{"compound": "Nb3Pd intermetallic", "space_group": "Pm-3n", "system": "neutral Pd vacancy (V_Pd), 32-atom simulation cell", "method": "r²SCAN", "average outward breathing displacement of the defect's nearest neighbours [Å]": -0.045, "largest displacement of a host atom [Å]": 0.054}